{"compound": "w-AlN:Lu with Lu at 16.7% of cation sites", "system": "(0001) film, equibiaxial strain +1%, one SQS realization, cell contents Al40Lu8N48", "method": "LDA", "remark": "not checked against measurements", "basal-plane static dielectric constant at fixed strain": 9.06, "κ_33 (static, fixed strain)": 11.57}
{"compound": "water-solvated [Ir(NH3)2(H2O)4]⁴⁺ cation", "system": "geometry: octahedral, multiplicity: 2", "method": "B3LYP-D4/C-PCM with 12 explicit outer waters", "remark": "a ligand is largely a radical, so the oxidation state is only formal", "average Ir–N(NH₃) bond distance [Å]": 2.061, "average Ir–O_w bond distance [Å]": 2.093, "number of solute–H···OH₂ hydrogen bonds to the outer waters": 10, "number of HOH···solute hydrogen bonds from the outer waters": 3}
{"compound": "β-Si3N4(0001) surface with 6.0 NH2 and 6.0 NH groups per nm²", "system": "F atom (bonded to W; one of 6 alike) of intact adsorbed WF6, at a coverage of 0.67/nm²", "method": "r2SCAN+rVV10", "interatomic distance between bonded F and W atoms [Å]": 1.88, "Δz above the uppermost heavy atom of the adsorbate-free surface [Å]": 1.5}
{"compound": "monoclinic InGaZnO4", "space_group": "P2/m", "system": "defect pair of a Ga-on-Zn antisite defect and a Zn vacancy, Ga and Zn ordered in rows, charge 0, spin 1/2, about Cs symmetry, nucleus: Zn with 4 O at 1.96 to 2.02 Å, 4.38 Å from the atom with the most spin", "method": "r2SCAN on HSE06 geometries", "remark": "this charge is never the stable one", "quadrupole coupling constant of ⁶⁷Zn [MHz]": 6.18, "site spin magnetisation (Voronoi-cell integration) [electrons]": 0.005}
{"compound": "clean Cu(100)", "system": "HfCl4 adsorbed, 1.01 nm² supercell, gas pressure 10 Pa", "method": "transition-state theory on r2SCAN+rVV10", "common logarithm of the fraction of sites occupied by the intact molecule at equilibrium at 250 °C, disregarding reactions": 0.0}
{"compound": "wurtzite AlN", "space_group": "P63mc", "system": "Ge incorporated on the N sublattice, charge +2, spin 3/2, about C3v symmetry, nucleus: Ge with 4 Al at 2.40 to 2.44 Å, part of the defect and with the most spin", "method": "HSE06", "⁷³Ge NQCC (eQV_zz/h) [MHz]": 9.63, "EFG asymmetry parameter η": 0.00, "site spin magnetisation (Voronoi-cell integration) [electrons]": 1.418, "s contribution to the site's PAW-sphere spin magnetisation [electrons]": 0.027, "integrated p spin density inside the atomic PAW sphere [electrons]": 0.941, "N_d↑ − N_d↓ in the atom's PAW sphere [electrons]": 0.007}
{"compound": "SiH2F2/Mo3Si(110) (Si-terminated)", "method": "RPBE//rev-vdW-DF2", "remark": "the same calculation in rev-vdW-DF2 missed its lab check", "adsorption energy, with more negative values meaning stronger binding [eV]": -0.87, "formation energy w.r.t. HF(g) + SiH4(g) + H2(g) [eV]": -3.09}
{"compound": "one Pd atom adsorbed on the Ta-terminated side of a clean θ-TaN(0001) slab", "method": "r2SCAN+rVV10", "remark": "this method missed its lab check on barriers; the program warned about an electronic state; the slab's magnetism may be an artefact", "ΔE_hop, easy direction [eV]": 0.395}
{"compound": "amorphous indium gallium zinc oxide with an atomic ratio of In:Ga:Zn = 5:1:3", "system": "O atom (neighbours Ga at 1.85 Å (which has 4 O), Zn at 2.00 Å (4 O), In at 2.11 Å (6 O); 2.42 Å from the defect) at interstitial H (charge 0; as H on metal; nearest metals Zn at 1.7 Å, In at 2.2 Å, Zn at 2.6 Å, Ga at 3.0 Å and Ga at 3.2 Å)", "method": "r²SCAN", "remark": "a learned potential made the glass; the structure isn't a minimum in HSE06; this form is never the stable one in HSE06", "atomic s spin population ρ_s in the PAW sphere [electrons]": 0.004, "p component of the local spin magnetization in the PAW sphere [electrons]": 0.108}
{"compound": "bare Mo(110)", "system": "reaction Ru(EtCp)2 → C14H17Ru* + H* (by C-H scission; Ru(EtCp)2 = bis(ethylcyclopentadienyl)ruthenium) at a full inhibitor layer of (dimethylamino)trimethylsilane (bound by SiMe3(NMe2) → SiC5H14N* + ½ H2; 2.0 per nm²), 1.54 nm² cell, gas at 10 Pa", "method": "transition-state theory on rev-vdW-DF2//r2SCAN+rVV10", "remark": "not checked against measurements; the inhibitors move aside, over an unknown barrier; with estimated vibrations", "activation energy of the reaction from the adsorbed state, from the local Arrhenius slope at 250 °C [eV]": 1.13, "log10[k(250 °C)/s⁻¹] for the adsorbed precursor state reacting": 2.0, "common logarithm of the rate coefficient for the reverse process (per second) at 250 °C": 3.7, "lg of the reactive collision probability at the surface at 250 °C": -10.9}
{"compound": "fragmentation pathway [CoI(CO)]⁺ → Co(CO) + [I]⁺ (gas phase)", "method": "ωB97M-V//ωB97X-D3(BJ)", "remark": "not checked against measurements; includes a large, rough spin-orbit shift; a ground state's spin is unsure; spin-contaminated", "energy change on dissociation at 0 K [eV]": 5.34}
{"compound": "diamond cubic Si", "space_group": "Fd-3m", "system": "N on Si's site next to interstitial H, charge 0, C3v symmetry, local vibrational mode: the highest of 3, mainly a stretch of Si-H", "method": "r²SCAN", "KE(defect H)/KE(mode)": 0.97, "squared amplitude of the normalized mass-weighted eigenvector on a Si atom 1.47 Å from the defect H": 0.03, "tilt of the defect H atom's oscillation direction away from ⟨111⟩ [°]": 0}